Calculated properties

Ag1 Al1 Cu1 (P3m1, no. 156), (11-20) surface, 7.0 Å film
functional: revPBE+D3(BJ)
remark: doubtful: it includes the strain energy of another functional's geometry
surface energy γ: 2.0 J/m2

As2 Ga1 In1 (Cm, no. 8), (010) surface, 4.1 Å film
functional: DFT (PBEsol)
average distance from each atom to its closest neighbor: 2.465 Å
slab thickness d between the centres of the outermost atoms: 2.841 Å
minimum atomic pair distance r_min: 2.412 Å

Mo1 Si6 Ti2 (C222, no. 21), (001) surface, 19.4 Å film
functional: DFT (PBEsol)
vacuum work function: 3.8 eV

Co3 Cr1 O8 (R-3m, no. 166), 2D sheet, 1 layer
functional: PBE+D3(BJ)
theoretical E_gap: 0.0 eV

Si6 Ta1 W2 (C2/m, no. 12)
functional: DFT (PBEsol)
D(E) averaged from about 0.2 eV below to about 0.2 eV above EF: 0.239 states/eV per atom

In3As2Sb (I-4m2), (100) surface, 6.6 Å film
functional: DFT (LDA)
remark: doubtful: it includes the strain energy of another functional's geometry
surface energy γ: 0.6 J/m2

TiS2 (titanium disulfide) (I4_1/amd, no. 141), neutral vacancy on the Ti sublattice (VTi), 24-atom cell
functional: DFT (PBEsol)
avg. 1NN radial relaxation around the defect (+ outward, − inward): 0.037 Å
maximum atomic displacement in the host lattice: 0.428 Å

orthorhombic calcium hydride, La-on-Ca substitution (LaCa), 1 in 8
functional: PBE+D3(BJ)
remark: doubtful: it includes the strain energy of another functional's geometry
energy of substitution: 1.0 eV

Li3Cl2Br (C2/m), Te substituting for Br, 1 in 5
functional: AM05
total magnetization of the cell: 0.998 μB
maximum spin magnetic moment on a single atom: 0.390 μB

Mo1 S1 Se1 (Pm, no. 6)
functional: PBE+D3(BJ)
remark: doubtful
conduction-band effective mass: 0.54 m_e

In2Ga3AlSb5As (Cm)
functional: DFT (PBEsol)
avg. distance from As to its 4 NNs: 2.560 Å
avg. distance from Sb to its 4 NNs: 2.704 Å

Se4 Ti1 Zr1, 2D sheet
functional: rev-vdW-DF2
vacuum work function: 5.5 eV

Au1 Pd1, slab cut parallel to the (11-20) plane, about 8 Å thick, with Ag for the outermost Au
functional: DFT (PBE)
theoretical E_gap: 0.0 eV

S6 Se1 Sn2 Ta2 Te1 (P3m1, no. 156)
functional: rVV10
mean atomic volume: 23 Å³ per atom

BaCaAl8 (Cmmm), K substituting for Ba, 1 in 4
functional: WC
D(E) averaged from about 0.4 eV below to about 0.4 eV above EF: 0.287 states/eV per atom

2H-aluminum phosphide, (11-20) surface, 9.6 Å film
functional: AM05
valence band maximum below the vacuum level: 5.6 eV

Mg1 O2 Zn1 (Pmn2_1, no. 31), Li-on-Zn substitution (LiZn), 1 in 8
functional: DFT (PBE)
unit-cell edge length a: 3.281 Å
lattice parameter b: 5.678 Å
c-axis length: 5.227 Å
mean distance between the dopant and its 4 nearest neighbours: 2.015 Å
relative change in volume per atom: -0.860 %

pyrochlore-type indium disilicate
functional: r2SCAN0
theoretical E_gap: 4.6 eV

Al1 As1 In1 Sb1 (P3m1, no. 156), (11-20) surface, 13.0 Å film
functional: hybrid DFT (HSE06)
valence band maximum below the vacuum level: 5.3 eV

ZrTiGe2 (Pmma)
functional: BLYP
D(E) averaged from about 0.4 eV below to about 0.4 eV above EF: 0.539 states/eV per atom

Na5LiC6 (Imm2), (010) surface, 18.2 Å film
functional: DFT (LDA)
remark: doubtful: it includes the strain energy of another functional's geometry
surface energy γ: 0.5 J/m2

Sn2GeSiO8 (Imm2)
functional: rigid-ion Morse (force field)
mean atomic volume: 10 Å³ per atom

H4 N2 Se1 Zn1 (P2_1, no. 4), Cd-on-Zn substitution (CdZn), 1 in 4
functional: PET-OMat-S (machine-learned potential)
energy of substitution: 0.4 eV

BaSrZrTiO6 (F-43m)
functional: DFT (PBE)
mean atomic volume: 14 Å³ per atom